* tetragonal LiAgNp2O2Te2 [P-4m2]: r2SCAN shifted to the HSE06 gap calculated absorption threshold measured from the band-gap energy 0.08 eV, energy at which direct absorption first reaches 10 per micrometre 2.67 eV, absorption coefficient at 589 nm from direct transitions 0.00 per μm, maximum theoretical PV efficiency for a 0.5-micrometer-thick absorber (direct absorption only) 12.6 %
* trigonal cesium erbium tantalum bromide CsErTa6Br18 [P-31c]: r2SCAN+rVV10 shifted to the HSE06 gap (remark: 4f levels left out) calculated absorption threshold measured from the band-gap energy 0.10 eV, energy at which direct absorption first reaches 10 per micrometre 1.87 eV, absorption coefficient at 589 nm from direct transitions 27 per μm, maximum theoretical PV efficiency for a 0.5-micrometer-thick absorber (direct absorption only) 20.6 %
* monoclinic C16H13BrOS [Cc]: r2SCAN+rVV10 shifted to the HSE06 gap calculated absorption threshold measured from the band-gap energy 0.22 eV, energy at which direct absorption first reaches 10 per micrometre 2.89 eV, absorption coefficient at 589 nm from direct transitions 0.00 per μm, maximum theoretical PV efficiency for a 0.5-micrometer-thick absorber (direct absorption only) 8.2 %
* rhombohedral tin(IV) sulfide [R-3m]: r2SCAN+rVV10 shifted to the HSE06 gap calculated absorption threshold measured from the band-gap energy 0.81 eV, energy at which direct absorption first reaches 10 per micrometre 3.70 eV, absorption coefficient at 589 nm from direct transitions 0.00 per μm, maximum theoretical PV efficiency for a 0.5-micrometer-thick absorber (direct absorption only) 7.3 %
* monoclinic RbGeVTe3 [P21/m]: r2SCAN+rVV10 shifted to the HSE06 gap calculated absorption threshold measured from the band-gap energy 0.26 eV, energy at which direct absorption first reaches 10 per micrometre 1.31 eV, absorption coefficient at 589 nm from direct transitions 22 per μm, maximum theoretical PV efficiency for a 0.5-micrometer-thick absorber (direct absorption only) 10.1 %
* monoclinic praseodymium pentaphosphide [P21/m]: r2SCAN shifted to the HSE06 gap (remark: 4f levels left out) calculated absorption threshold measured from the band-gap energy 0.93 eV, energy at which direct absorption first reaches 10 per micrometre 2.21 eV, absorption coefficient at 589 nm from direct transitions 8.2 per μm, maximum theoretical PV efficiency for a 0.5-micrometer-thick absorber (direct absorption only) 6.6 %
* orthorhombic bismuth indium sulfide Bi3InS6 [Cmc21]: r2SCAN+rVV10 shifted to the HSE06 gap calculated absorption threshold measured from the band-gap energy 0.12 eV, energy at which direct absorption first reaches 10 per micrometre 2.40 eV, absorption coefficient at 589 nm from direct transitions 0.00 per μm, maximum theoretical PV efficiency for a 0.5-micrometer-thick absorber (direct absorption only) 16.5 %
* monoclinic SmPN3 [C2/c]: r2SCAN shifted to the HSE06 gap (remark: 4f levels left out) calculated absorption threshold measured from the band-gap energy 0.43 eV, energy at which direct absorption first reaches 10 per micrometre 3.81 eV, absorption coefficient at 589 nm from direct transitions 0.00 per μm, maximum theoretical PV efficiency for a 0.5-micrometer-thick absorber (direct absorption only) 9.3 %
* monoclinic CaNTe [P21/c]: r2SCAN+rVV10 shifted to the HSE06 gap calculated absorption threshold measured from the band-gap energy 0.19 eV, energy at which direct absorption first reaches 10 per micrometre 3.16 eV, absorption coefficient at 589 nm from direct transitions 0.00 per μm, maximum theoretical PV efficiency for a 0.5-micrometer-thick absorber (direct absorption only) 10.0 %
* Nb2O3 [R-3]: r2SCAN shifted to the HSE06 gap calculated absorption threshold measured from the band-gap energy 0.13 eV, energy at which direct absorption first reaches 10 per micrometre 0.77 eV, absorption coefficient at 589 nm from direct transitions 22 per μm, maximum theoretical PV efficiency for a 0.5-micrometer-thick absorber (direct absorption only) 13.2 %
* orthorhombic nickel iron tantalum oxide NiFeTa4O12 [Cmmm]: r2SCAN+U shifted to the HSE06 gap calculated absorption threshold measured from the band-gap energy 0.40 eV, energy at which direct absorption first reaches 10 per micrometre 4.27 eV, absorption coefficient at 589 nm from direct transitions 0.00 per μm, maximum theoretical PV efficiency for a 0.5-micrometer-thick absorber (direct absorption only) 4.3 %
* tetragonal potassium calcium europium antimonide K2CaEuSb2 [P-4m2]: r2SCAN+rVV10 shifted to the HSE06 gap calculated absorption threshold measured from the band-gap energy 0.01 eV, energy at which direct absorption first reaches 10 per micrometre 3.66 eV, absorption coefficient at 589 nm from direct transitions 4.3 per μm, maximum theoretical PV efficiency for a 0.5-micrometer-thick absorber (direct absorption only) 25.3 %
* Ni2V3W(PO4)6 [P1]: r2SCAN+U shifted to the HSE06 gap calculated absorption threshold measured from the band-gap energy 0.02 eV, energy at which direct absorption first reaches 10 per micrometre 4.48 eV, absorption coefficient at 589 nm from direct transitions 0.00 per μm, maximum theoretical PV efficiency for a 0.5-micrometer-thick absorber (direct absorption only) 13.0 %
* monoclinic PbSCl [C2/m]: r2SCAN+rVV10 shifted to the HSE06 gap calculated absorption threshold measured from the band-gap energy 0.08 eV, energy at which direct absorption first reaches 10 per micrometre 2.95 eV, absorption coefficient at 589 nm from direct transitions 0.00 per μm, maximum theoretical PV efficiency for a 0.5-micrometer-thick absorber (direct absorption only) 16.3 %
* SrCu2F11 [I4/mcm]: r2SCAN shifted to the HSE06 gap calculated absorption threshold measured from the band-gap energy 0.09 eV, energy at which direct absorption first reaches 10 per micrometre 2.70 eV, absorption coefficient at 589 nm from direct transitions 0.00 per μm, maximum theoretical PV efficiency for a 0.5-micrometer-thick absorber (direct absorption only) 11.7 %
* orthorhombic Na3Sr2EuBiSb2 [Amm2]: r2SCAN+rVV10 shifted to the HSE06 gap calculated absorption threshold measured from the band-gap energy 0.02 eV, energy at which direct absorption first reaches 10 per micrometre 2.70 eV, absorption coefficient at 589 nm from direct transitions 5.3 per μm, maximum theoretical PV efficiency for a 0.5-micrometer-thick absorber (direct absorption only) 30.6 %
* triclinic lanthanum iron platinum oxide La2FePtO6 [P-1]: r2SCAN+U shifted to the HSE06 gap calculated absorption threshold measured from the band-gap energy 0.09 eV, energy at which direct absorption first reaches 10 per micrometre 2.56 eV, absorption coefficient at 589 nm from direct transitions 0.00 per μm, maximum theoretical PV efficiency for a 0.5-micrometer-thick absorber (direct absorption only) 17.2 %
* tetragonal lithium copper nickel fluoride LiCuNiF6 [P42nm]: r2SCAN+U shifted to the HSE06 gap calculated absorption threshold measured from the band-gap energy 0.39 eV, energy at which direct absorption first reaches 10 per micrometre 2.68 eV, absorption coefficient at 589 nm from direct transitions 0.00 per μm, maximum theoretical PV efficiency for a 0.5-micrometer-thick absorber (direct absorption only) 8.3 %
* tetragonal cobalt manganese chromium oxide CoMnCrO4 [P4122]: r2SCAN+U shifted to the HSE06 gap calculated absorption threshold measured from the band-gap energy 0.48 eV, energy at which direct absorption first reaches 10 per micrometre 3.29 eV, absorption coefficient at 589 nm from direct transitions 0.58 per μm, maximum theoretical PV efficiency for a 0.5-micrometer-thick absorber (direct absorption only) 15.9 %
* monoclinic strontium iron plutonium oxide SrFePuO5 [C2/c]: r2SCAN+U shifted to the HSE06 gap calculated absorption threshold measured from the band-gap energy 0.16 eV, energy at which direct absorption first reaches 10 per micrometre 3.55 eV, absorption coefficient at 589 nm from direct transitions 0.00 per μm, maximum theoretical PV efficiency for a 0.5-micrometer-thick absorber (direct absorption only) 5.5 %
* monoclinic gallium chromium sulfide GaCrS3 [C2/c]: r2SCAN shifted to the HSE06 gap calculated absorption threshold measured from the band-gap energy 0.22 eV, energy at which direct absorption first reaches 10 per micrometre 2.62 eV, absorption coefficient at 589 nm from direct transitions 0.29 per μm, maximum theoretical PV efficiency for a 0.5-micrometer-thick absorber (direct absorption only) 17.5 %
* trigonal lithium thallium plutonium chloride LiTlPuCl6 [P-31c]: r2SCAN+rVV10 shifted to the HSE06 gap calculated absorption threshold measured from the band-gap energy 0.20 eV, energy at which direct absorption first reaches 10 per micrometre 4.48 eV, absorption coefficient at 589 nm from direct transitions 3.2 per μm, maximum theoretical PV efficiency for a 0.5-micrometer-thick absorber (direct absorption only) 19.1 %
* trigonal Pb2SCl2 [P-3m1]: r2SCAN+rVV10 shifted to the HSE06 gap calculated absorption threshold measured from the band-gap energy 0.60 eV, energy at which direct absorption first reaches 10 per micrometre 3.47 eV, absorption coefficient at 589 nm from direct transitions 0.00 per μm, maximum theoretical PV efficiency for a 0.5-micrometer-thick absorber (direct absorption only) 8.1 %
* RaPbSe2 [Pmm2]: r2SCAN shifted to the HSE06 gap with spin–orbit coupling calculated absorption threshold measured from the band-gap energy 0.14 eV, energy at which direct absorption first reaches 10 per micrometre 1.84 eV, absorption coefficient at 589 nm from direct transitions 21 per μm, maximum theoretical PV efficiency for a 0.5-micrometer-thick absorber (direct absorption only) 27.4 %
* tetragonal calcium silver tin sulfide CaAg2SnS4 [I-42m]: r2SCAN+rVV10 shifted to the HSE06 gap calculated absorption threshold measured from the band-gap energy 0.03 eV, energy at which direct absorption first reaches 10 per micrometre 3.05 eV, absorption coefficient at 589 nm from direct transitions 0.37 per μm, maximum theoretical PV efficiency for a 0.5-micrometer-thick absorber (direct absorption only) 19.5 %
* CsBaAsSe4 [P21/m]: r2SCAN+rVV10 shifted to the HSE06 gap calculated absorption threshold measured from the band-gap energy 0.19 eV, energy at which direct absorption first reaches 10 per micrometre 2.77 eV, absorption coefficient at 589 nm from direct transitions 4.5 per μm, maximum theoretical PV efficiency for a 0.5-micrometer-thick absorber (direct absorption only) 22.0 %
* monoclinic sodium manganese chloride NaMnCl4 [C2/c]: r2SCAN+U+rVV10 shifted to the HSE06 gap calculated absorption threshold measured from the band-gap energy 0.09 eV, energy at which direct absorption first reaches 10 per micrometre 2.73 eV, absorption coefficient at 589 nm from direct transitions 0.00 per μm, maximum theoretical PV efficiency for a 0.5-micrometer-thick absorber (direct absorption only) 10.4 %
* orthorhombic praseodymium zirconium sulfide Pr2ZrS5 [Pnma]: r2SCAN shifted to the HSE06 gap (remark: 4f levels left out) calculated absorption threshold measured from the band-gap energy 0.60 eV, energy at which direct absorption first reaches 10 per micrometre 3.00 eV, absorption coefficient at 589 nm from direct transitions 0.075 per μm, maximum theoretical PV efficiency for a 0.5-micrometer-thick absorber (direct absorption only) 11.5 %
* trigonal Sr2Zn2O2TeSe [P3m1]: r2SCAN shifted to the HSE06 gap with spin–orbit coupling calculated absorption threshold measured from the band-gap energy 1.43 eV, energy at which direct absorption first reaches 10 per micrometre 3.83 eV, absorption coefficient at 589 nm from direct transitions 0.085 per μm, maximum theoretical PV efficiency for a 0.5-micrometer-thick absorber (direct absorption only) 4.8 %
* orthorhombic rubidium lithium hafnium telluride Rb2Li2HfTe4 [C222]: r2SCAN+rVV10 shifted to the HSE06 gap calculated absorption threshold measured from the band-gap energy 0.53 eV, energy at which direct absorption first reaches 10 per micrometre 3.21 eV, absorption coefficient at 589 nm from direct transitions 0.00 per μm, maximum theoretical PV efficiency for a 0.5-micrometer-thick absorber (direct absorption only) 7.1 %
* monoclinic TlHgPF6 [Cm]: r2SCAN shifted to the HSE06 gap with spin–orbit coupling calculated absorption threshold measured from the band-gap energy 0.89 eV, energy at which direct absorption first reaches 10 per micrometre 3.41 eV, absorption coefficient at 589 nm from direct transitions 0.00 per μm, maximum theoretical PV efficiency for a 0.5-micrometer-thick absorber (direct absorption only) 1.3 %
* monoclinic neodymium holmium sulfide NdHo3S6 [P21/m]: r2SCAN shifted to the HSE06 gap (remark: 4f levels left out) calculated absorption threshold measured from the band-gap energy 0.67 eV, energy at which direct absorption first reaches 10 per micrometre 3.81 eV, absorption coefficient at 589 nm from direct transitions 0.045 per μm, maximum theoretical PV efficiency for a 0.5-micrometer-thick absorber (direct absorption only) 10.0 %